{"formula": "Fd-3m TiW(100) [bcc (100)] on Im-3m V(100), fit 3", "xc": "r²SCAN+rVV10", "ideal work of separation [J/m^2]": 4.25, "shortest interatomic distance across the interface [Å]": 2.32, "V_CPD [eV]": 0.00364}
{"formula": "WSe₂ (0001)/AlWO₄ (201̄)", "xc": "r²SCAN+rVV10", "ideal work of separation [J/m^2]": 0.337, "shortest interatomic distance across the interface [Å]": 2.97, "interfacial dipole energy [eV]": -0.502}
{"formula": "P42/mnm ZnSb2O6(100) on P42/mnm TiO2(100)", "xc": "r²SCAN+rVV10 with HSE06 band edges", "valence band offset of ZnSb₂O₆ with respect to TiO₂ [eV]": -0.604, "conduction band offset of ZnSb₂O₆ with respect to TiO₂ [eV]": -1.17}
{"formula": "F-43m GaSb(100) on I4/mcm SrS2(001)", "xc": "r²SCAN+rVV10", "ideal work of separation [J/m^2]": 1.72, "shortest interatomic distance across the interface [Å]": 2.33, "interfacial dipole energy [eV]": -0.865}
{"formula": "Pt (100)/SrZn₂P₂ (101̄1), fit 3", "xc": "r²SCAN+rVV10", "remark": "this method failed a lab check: work of separation", "ideal work of separation [J/m^2]": 2.38}
{"formula": "junction between In₀.₁₂₅Ga₀.₈₇₅As and In₀.₂₅Al₀.₇₅As₀.₇₅P₀.₂₅ (substrate: GaAs(001))", "xc": "HSE06+SOC", "conduction band offset of In₀.₂₅Al₀.₇₅As₀.₇₅P₀.₂₅ with respect to In₀.₁₂₅Ga₀.₈₇₅As [eV]": 0.302, "valence band offset of In₀.₁₂₅Ga₀.₈₇₅As with respect to In₀.₂₅Al₀.₇₅As₀.₇₅P₀.₂₅ [eV]": 0.517, "theoretical bandgap of In₀.₁₂₅Ga₀.₈₇₅As [eV]": 1.09, "theoretical bandgap of In₀.₂₅Al₀.₇₅As₀.₇₅P₀.₂₅ [eV]": 1.91}
{"formula": "film of Pt (111) on SnO₂ (100)", "xc": "r²SCAN+rVV10", "interfacial distance [Å]": 1.85}
{"formula": "BaGeO₃ (001)/hexagonal MoS₂ (0001) heterointerface", "xc": "r²SCAN+rVV10 with HSE06 band edges", "valence band offset of BaGeO₃ with respect to MoS₂ [eV]": -1.39, "conduction band offset of BaGeO₃ with respect to MoS₂ [eV]": 2.67}